otherwise H-passivated (110) surface of Si, band of the bend of SiH bonded to three Si (4 modes per cell) at the reacting site after the step Cl* + H* → HCl(g) (at two bonded surface atoms (Ge-Cl and Ge-H)), lateral cell size 1.3 nm²
functional: PBEsol
remark: the product may have lower forms
harmonic freq. (intensity-weighted avg.): 590 cm-1

low quartz (silica), vacancy-H pair (V_O–H_i), charge +1, C1 symmetry, local vibrational mode: the highest of 2 found about its light atoms, mainly a stretch of Si-H
functional: r2SCAN
remark: further local modes may be missing
harmonic wavenumber: 2311 cm-1
wavenumber ν̃ in the harmonic approximation for ²H on the defect's H site: 1663 cm-1
harmonic frequency with one ²⁸Si atom 1.47 Å from the defect's H replaced by ³⁰Si: 2309 cm-1